PBE+D3 gives N incorporated on the O sublattice (N_O) in ice VIII (water) (6.25% N) a cell spin magnetic moment of 1 μB and a highest spin magnetic moment among all atomic sites of 0.249 μB.
DFT (LDA) gives a neutral Ba vacancy in Ba2TiSnO6 (Fm-3m) (30-atom cell) (remark: doubtful: the moment doesn't fit the electron count, so bands are partly filled on this k-mesh) a cell spin magnetic moment of 0.823 μB and a highest spin magnetic moment among all atomic sites of 0.061 μB.
DFT-r2SCAN gives Al incorporated on the C sublattice (Al_C) in CaZnC2O6 (R-3, No. 148) (1 in 8) a cell spin magnetic moment of 1 μB and a highest spin magnetic moment among all atomic sites of 0.161 μB.
DFT-PBEsol predicts that a neutral N vacancy (next to 6 Al) in Al3GaN4 (Pm-3m) (32-atom cell) (remark: doubtful) has a cell spin magnetic moment of 0.405 μB and a highest spin magnetic moment among all atomic sites of 0.012 μB.
PBEsol+U predicts that P substituting for Se (site 2 of 3) in ZnCr2O2Se2 (Cm) (1 in 8) (remark: doubtful: the moment doesn't fit the electron count, so bands are partly filled on this k-mesh) has a cell spin magnetic moment of 23.12 μB and a highest spin magnetic moment among all atomic sites of 3.225 μB.
RPBE gives N incorporated on the C sublattice (N_C) (site 3 of 6) in TiSiC2 (P3m1, No. 156) (16.7% N) (remark: doubtful) a cell spin magnetic moment of 0.222 μB and a highest spin magnetic moment among all atomic sites of 0.100 μB.
DFT-PBE predicts that Bi incorporated on the Hf sublattice (Bi_Hf) (8-fold site) in ordered Hf0.75Ti0.25O2 (Fmm2, No. 42) (1 in 6) (remark: doubtful: the moment doesn't fit the electron count, so bands are partly filled on this k-mesh) has a cell spin magnetic moment of 0.664 μB and a highest spin magnetic moment among all atomic sites of 0.076 μB.
DFT-PBEsol predicts that Pt incorporated on the Li sublattice (Pt_Li) in rubidium lithium selenide (RbLiSe) (P4/nmm, No. 129) (1 in 8) has a cell spin magnetic moment of 1 μB and a highest spin magnetic moment among all atomic sites of 0.432 μB.
DFT-r2SCAN gives Ga substituting for Si (site 6 of 6) in SiC (Cm) (1 in 12) (remark: doubtful: the moment doesn't fit the electron count, so bands are partly filled on this k-mesh) a cell spin magnetic moment of 0.541 μB and a highest spin magnetic moment among all atomic sites of 0.088 μB.
DFT-PBEsol gives Sb incorporated on the Te sublattice (Sb_Te) in Cd3SSeTe (P3m1, No. 156) (1 in 4) (remark: doubtful: the moment doesn't fit the electron count, so bands are partly filled on this k-mesh) a cell spin magnetic moment of 0.667 μB and a highest spin magnetic moment among all atomic sites of 0.141 μB.
DFT-PBE gives C incorporated on the N sublattice (C_N) (next to 1 In, 4 Sc and 1 Y) in yttrium scandium indium nitride (Y2Sc2InN5) (I4/mmm, No. 139) (20% C) (remark: doubtful: the moment doesn't fit the electron count, so bands are partly filled on this k-mesh) a cell spin magnetic moment of 0.737 μB and a highest spin magnetic moment among all atomic sites of 0.195 μB.
DFT-r2SCAN gives Pb incorporated on the In sublattice (Pb_In) in a sheet of ordered In0.5Ga0.5Se (1 in 8) a cell spin magnetic moment of 1 μB and a highest spin magnetic moment among all atomic sites of 0.146 μB.